DFT results

According to r2SCAN meta-GGA, La2Au5Zn5 (Pmmm) has a volume per atom of 19 Å^3/atom.
At the r2SCAN meta-GGA level, LaMoO4F (P21/c) shows a volume per atom of 16 Å^3/atom.
At the r2SCAN meta-GGA level, Dy5S7 (C2/m) shows a minimum dysprosium–sulfur bond distance d_min of 2.67 Å.
At the r2SCAN meta-GGA level, RbKSeO3 (P-3m1) shows a volume per atom of 20 Å^3/atom.